DFT results

We ran r²SCAN on an O atom (bonded to 1 In, 1 Ga and 1 Zn; 3.80 Å from the defect) at interstitial H (charge -1; as a hydroxyl; nearest metals In at 2.6 Å, In at 2.6 Å, Ga at 2.7 Å, Zn at 2.8 Å and In at 3.1 Å) in a-InGaZnO (In:Ga:Zn = 3:1:2) (remark: such values missed their lab check; a learned potential made the glass; it may ionize in a larger cell; metals trap two of the electrons, and in HSE06 such forms are almost never as stable as charge +1) and found that its ¹⁷O quadrupolar coupling constant C_Q is 4.20 MHz and its EFG asymmetry parameter η is 0.59.
When an O atom (bonded to 4 In; 2.97 Å from the defect) at an O vacancy holding two H (charge +2; as one H on metal and a hydroxyl; the missing O was bonded to 2 In and 2 Zn; nearest metals In at 1.9 Å, In at 2.1 Å, Zn at 2.4 Å, Zn at 3.1 Å and Ga at 3.6 Å) in InGaZnO4 in a low-density amorphous state at 5.53 g/cm³ is calculated with LAK on r2SCAN geometries (remark: such values missed their lab check; a learned potential made the glass), the ¹⁷O quadrupolar coupling constant C_Q is 2.05 MHz.
We ran r²SCAN on an O atom (bonded to 2 Ga and 1 Zn; to 2 Ga and 2 Zn without the defect; 3.10 Å from the defect) at an O vacancy (charge 0; the missing O was bonded to 1 In, 1 Ga and 2 Zn; nearest metals Ga at 1.7 Å, Zn at 1.9 Å, Zn at 2.0 Å, In at 2.9 Å and Ga at 3.2 Å) in a-InGaZnO (In:Ga:Zn = 4:2:3) (remark: such values missed their lab check; a learned potential made the glass) and found that its ¹⁷O quadrupolar coupling constant C_Q is 2.12 MHz and its EFG asymmetry parameter η is 0.65.
We ran r²SCAN on an O atom (neighbours Ga at 1.83 Å (which has 4 O), Zn at 1.95 Å (4 O), In at 2.04 Å (6 O); 2.49 Å from the defect) at interstitial H (charge -1; as H on metal; nearest metals Zn at 1.6 Å, Zn at 1.7 Å, Zn at 2.9 Å, In at 2.9 Å and Ga at 3.0 Å) in a-InGaZnO (In:Ga:Zn = 5:1:3) (remark: such values missed their lab check; a learned potential made the glass; usually not the lowest form at this charge) and found that its ¹⁷O quadrupolar coupling constant C_Q is 5.75 MHz and its EFG asymmetry parameter η is 0.61.
When an O atom (bonded to 2 Ga at 1.84 to 1.89 Å) in gallium zinc oxide (amorphous, 2 Ga per 1 Zn) (defect-free, melt-quenched sample 2) is calculated with HSE06 on r2SCAN geometries (remark: such values missed their lab check; a learned potential made the glass), the ¹⁷O quadrupolar coupling constant C_Q is 4.70 MHz.
When an O atom (bonded to 2 In and 1 Zn; 3.10 Å from the defect) at interstitial H (charge +1; as a hydroxyl; nearest metals Ga at 2.4 Å, In at 2.5 Å, Ga at 2.7 Å, Ga at 2.8 Å and In at 3.2 Å) in a-InGaZnO (In:Ga:Zn = 2:2:1) is calculated with LAK on r2SCAN geometries (remark: such values missed their lab check; a learned potential made the glass), the ¹⁷O quadrupolar coupling constant C_Q is 5.08 MHz.
When an O atom (bonded to 3 In; to 3 In and 1 Zn without the defect; 3.92 Å from the defect) at an O vacancy holding two H (charge 0; as two H on metals; the missing O was bonded to 3 In and 1 Zn; nearest metals In at 2.1 Å, In at 2.1 Å, In at 2.1 Å, In at 3.3 Å and In at 3.8 Å) in a-InGaZnO (In:Ga:Zn = 4:1:1) is calculated with HSE06 on r2SCAN geometries (remark: such values missed their lab check; a learned potential made the glass; includes a lasting rearrangement of the glass), the ¹⁷O quadrupolar coupling constant C_Q is 5.12 MHz.
When an O atom (bonded to 1 In and 2 Ga; to 2 In and 1 Ga without the defect; 1.84 Å from the defect) at an O vacancy holding one H (charge -1; as H on metal; the missing O was bonded to 1 In, 1 Ga and 1 Zn; nearest metals In at 2.0 Å, Zn at 2.1 Å, Ga at 2.6 Å, Ga at 3.2 Å and Zn at 3.5 Å) in a-InGaZnO (In:Ga:Zn = 1:2:1) is calculated with HSE06 on r2SCAN geometries (remark: such values missed their lab check; a learned potential made the glass; metals trap two of the electrons, and in HSE06 such forms are almost never as stable as charge +1; includes a lasting rearrangement of the glass), the ¹⁷O quadrupolar coupling constant C_Q is 3.02 MHz.
When an O atom (bonded to 1 In, 1 Ga and 2 Zn at 1.91 to 2.15 Å) (the higher in coupling of 2 such) in a-InGaZnO (In:Ga:Zn = 1:1:2) (defect-free, melt-quenched sample 4) is calculated with r2SCAN with semicore states (remark: such values missed their lab check; a learned potential made the glass), the ¹⁷O quadrupolar coupling constant C_Q is 2.45 MHz.
We ran HSE06 on r2SCAN geometries on an O atom (bonded to 3 In and 1 Ga; 3.52 Å from the defect) at an O vacancy (charge 0; the missing O was bonded to 1 In and 2 Ga; nearest metals Ga at 2.0 Å, In at 2.0 Å, Ga at 2.7 Å, Ga at 3.2 Å and In at 3.5 Å) in indium gallium oxide (amorphous, 3 In per 1 Ga) (remark: such values missed their lab check; a learned potential made the glass) and found that its ¹⁷O quadrupolar coupling constant C_Q is -2.59 MHz.
When an O atom (bonded to 3 In and 1 Zn; 3.41 Å from the defect) at interstitial H (charge +1; as a hydroxyl; nearest metals Zn at 2.3 Å, Zn at 2.5 Å, In at 2.6 Å, Zn at 2.9 Å and In at 2.9 Å) in amorphous In-Zn oxide (In:Zn = 1:1) is calculated with LAK on r2SCAN geometries (remark: such values missed their lab check; a learned potential made the glass), the ¹⁷O quadrupolar coupling constant C_Q is -1.98 MHz.
When an O atom (bonded to 2 In and 1 Ga; 3.96 Å from the defect) at interstitial H (charge -1; as H on metal; nearest metals Zn at 1.7 Å, In at 2.0 Å, Ga at 2.7 Å, In at 3.2 Å and In at 3.3 Å) in a-InGaZnO (In:Ga:Zn = 2:1:1) is calculated with HSE06 on r2SCAN geometries (remark: such values missed their lab check; a learned potential made the glass; usually not the lowest form at this charge), the ¹⁷O quadrupolar coupling constant C_Q is 5.25 MHz.
When an O atom (bonded to 3 Ga; 2.73 Å from the defect) at an O vacancy holding one H (charge +1; as H on metal; the missing O was bonded to 3 Ga; nearest metals Ga at 1.7 Å, Ga at 1.9 Å, Ga at 2.5 Å, Ga at 3.1 Å and Ga at 3.5 Å) in amorphous Ga2O3 (a-Ga2O3) is calculated with r²SCAN (remark: such values missed their lab check; a learned potential made the glass), the ¹⁷O quadrupolar coupling constant C_Q is 6.14 MHz and the EFG asymmetry parameter η is 0.45.
When an O atom (bonded to 1 In, 1 Ga and 2 Zn; 2.76 Å from the defect) at an O vacancy (charge +2; the missing O was bonded to 2 In and 2 Zn; nearest metals Zn at 1.8 Å, In at 2.3 Å, Zn at 2.9 Å, In at 2.9 Å and Zn at 3.2 Å) in a-InGaZnO (In:Ga:Zn = 2:1:2) is calculated with LAK on r2SCAN geometries (remark: such values missed their lab check; a learned potential made the glass), the ¹⁷O quadrupolar coupling constant C_Q is -2.37 MHz.
When an O atom (bonded to 3 Ga; 3.80 Å from the defect) at interstitial H (charge +1; as a hydroxyl; nearest metals Ga at 2.3 Å, Ga at 2.4 Å, Ga at 2.5 Å, Ga at 2.8 Å and Ga at 3.4 Å) in indium gallium oxide (amorphous, 1 In per 5 Ga) is calculated with LAK on r2SCAN geometries (remark: such values missed their lab check; a learned potential made the glass; includes a lasting rearrangement of the glass), the ¹⁷O quadrupolar coupling constant C_Q is 4.28 MHz.
We ran r²SCAN on an O atom (bonded to 4 In; 3.18 Å from the defect) at an O vacancy holding two H (charge 0; as two H on metals; the missing O was bonded to 4 In; nearest metals In at 2.1 Å, In at 2.4 Å, In at 2.7 Å, In at 2.8 Å and In at 3.5 Å) in amorphous In2O3 (a-In2O3) (remark: such values missed their lab check; a learned potential made the glass; includes a lasting rearrangement of the glass) and found that its ¹⁷O quadrupolar coupling constant C_Q is -3.22 MHz and its EFG asymmetry parameter η is 0.47.
We ran LAK on r2SCAN geometries on an O atom (bonded to 2 In and 2 Ga; 3.94 Å from the defect) at interstitial H (charge -1; as a hydroxyl; nearest metals In at 2.4 Å, Ga at 2.5 Å, In at 2.5 Å, In at 2.7 Å and Ga at 3.0 Å) in indium gallium oxide (amorphous, 1 In per 1 Ga) (remark: such values missed their lab check; a learned potential made the glass; metals trap two of the electrons, and in HSE06 such forms are almost never as stable as charge +1; includes a lasting rearrangement of the glass; the sign means little, as η is near 1) and found that its ¹⁷O quadrupolar coupling constant C_Q is 1.80 MHz.
When an O atom (bonded to 4 Zn; to 3 Zn without the defect; 3.47 Å from the defect) at interstitial H (charge +1; as a hydroxyl; nearest metals Zn at 2.5 Å, Zn at 2.5 Å, In at 2.7 Å, Ga at 2.9 Å and Zn at 3.0 Å) in amorphous In-Ga-Zn oxide (In:Ga:Zn = 1:3:6) is calculated with LAK on r2SCAN geometries (remark: such values missed their lab check; a learned potential made the glass; the structure isn't a minimum in HSE06), the ¹⁷O quadrupolar coupling constant C_Q is 2.18 MHz.
When an O atom (bonded to 1 Ga and 2 Zn; 2.67 Å from the defect) at an O vacancy holding one H (charge +1; as H on metal; the missing O was bonded to 1 In and 3 Ga; nearest metals Ga at 1.6 Å, Ga at 2.3 Å, In at 2.4 Å, Ga at 2.5 Å and Ga at 3.1 Å) in a-InGaZnO (In:Ga:Zn = 1:3:2) is calculated with HSE06 on r2SCAN geometries (remark: such values missed their lab check; a learned potential made the glass; the sign means little, as η is near 1), the ¹⁷O quadrupolar coupling constant C_Q is -4.31 MHz.
When an O atom (bonded to 1 In, 2 Ga and 1 Zn; 2.97 Å from the defect) at an O vacancy (charge +2; the missing O was bonded to 1 In and 3 Zn; nearest metals In at 1.6 Å, Zn at 2.5 Å, Zn at 2.5 Å, Zn at 2.7 Å and Ga at 3.0 Å) in a-InGaZnO (In:Ga:Zn = 1:1:4) is calculated with r²SCAN (remark: such values missed their lab check; a learned potential made the glass; the sign means little, as η is near 1), the ¹⁷O quadrupolar coupling constant C_Q is -2.28 MHz and the EFG asymmetry parameter η is 0.97.
When an O atom (neighbours Ga at 1.87 Å (which has 4 O), Ga at 1.88 Å (4 O), In at 2.15 Å (5 O); 1.97 Å from the defect) at an O vacancy (charge 0; the missing O was bonded to 3 In and 1 Ga; nearest metals In at 1.7 Å, In at 2.0 Å, Ga at 2.2 Å, In at 2.7 Å and Ga at 3.3 Å) in indium gallium oxide (amorphous, 2 In per 1 Ga) is calculated with HSE06 on r2SCAN geometries (remark: such values missed their lab check; a learned potential made the glass; includes a lasting rearrangement of the glass), the ¹⁷O quadrupolar coupling constant C_Q is 5.54 MHz and the EFG asymmetry parameter η is 0.25.
We ran LAK on r2SCAN geometries on an O atom (bonded to 4 In; 3.11 Å from the defect) at interstitial H (charge -1; as a hydroxyl; nearest metals Zn at 2.4 Å, Zn at 2.5 Å, In at 2.6 Å, In at 2.6 Å and In at 2.8 Å) in amorphous In-Zn oxide (In:Zn = 1:2) (remark: such values missed their lab check; a learned potential made the glass; it may ionize in a larger cell; metals trap two of the electrons, and in HSE06 such forms are almost never as stable as charge +1; includes a lasting rearrangement of the glass) and found that its ¹⁷O quadrupolar coupling constant C_Q is 3.86 MHz.
When an O atom (bonded to 4 In; 3.04 Å from the defect) (the higher in coupling of 2 such) at an O vacancy holding two H (charge +2; as one H on metal and a hydroxyl; the missing O was bonded to 4 In; nearest metals In at 2.1 Å, In at 2.2 Å, In at 2.7 Å, In at 3.1 Å and In at 3.5 Å) in indium zinc oxide (amorphous, 2 In per 1 Zn) is calculated with HSE06 on r2SCAN geometries (remark: such values missed their lab check; a learned potential made the glass), the ¹⁷O quadrupolar coupling constant C_Q is -2.43 MHz.
When an O atom (bonded to 2 In and 2 Ga at 2.01 to 2.19 Å) in a-InGaZnO (In:Ga:Zn = 3:1:1) (defect-free, melt-quenched sample 1) is calculated with r2SCAN with semicore states (remark: such values missed their lab check; a learned potential made the glass), the ¹⁷O quadrupolar coupling constant C_Q is -0.79 MHz.